Computed values

At the HSE06 level, YBi₃S₆ (P2₁/m) shows a calculated smallest direct gap of 2.00 eV and a calculated energy gap including spin-orbit interaction of 1.21 eV. According to HSE06, CuMg2InS4 (I-42m) has a calculated smallest direct gap of 2.42 eV and a calculated energy gap including spin-orbit interaction of 2.41 eV. According to HSE06, GeTa2O6 (C2/c) has a calculated smallest direct gap of 3.46 eV, a volumetric mass density of 7.76 g/cm3 and an E_compound − E_competing phases of 27 meV per atom. According to r²SCAN, ordered Cd₀.₂Zn₀.₈Te (P3m1) has a calculated smallest direct gap of 1.40 eV. According to HSE06, Sn₂(PO₄)Cl (Ama2) has a calculated smallest direct gap of 3.54 eV and a calculated energy gap including spin-orbit interaction of 3.49 eV. At the HSE06 level, BiScO4 (P2/c) shows a calculated smallest direct gap of 2.82 eV, a calculated energy gap including spin-orbit interaction of 2.83 eV, a volumetric mass density of 7.04 g/cm3 and an E_compound − E_competing phases of 54 meV per atom. At the HSE06 level, Lu₂MnTiO₆ (P2₁/c) shows a calculated smallest direct gap of 3.35 eV, a volumetric mass density of 7.99 g/cm3 and an E_compound − E_competing phases of 28 meV per atom. According to HSE06, VOCl (Pmmn) has a calculated smallest direct gap of 3.11 eV. Measurements on it find a band gap of 2.0 eV. According to HSE06, BiInTe (P2₁/m) has a calculated smallest direct gap of 0.99 eV and a calculated energy gap including spin-orbit interaction of 0.33 eV. At the HSE06 level, CdSb₂Se₄ (C2/m) shows a calculated smallest direct gap of 1.52 eV and a calculated energy gap including spin-orbit interaction of 1.35 eV. At the HSE06 level, NbVO₅ (P4/nmm) shows a calculated smallest direct gap of 3.08 eV and a calculated energy gap including spin-orbit interaction of 3.08 eV. At the HSE06 level, BaLaCuTe₃ (Pnma) shows a calculated smallest direct gap of 1.39 eV and a calculated energy gap including spin-orbit interaction of 1.14 eV.